Calculated properties

Within PET-OMAD-S (machine-learned potential), CaZnAgIn (F-43m) is found to have a volume of 20 Å³/atom.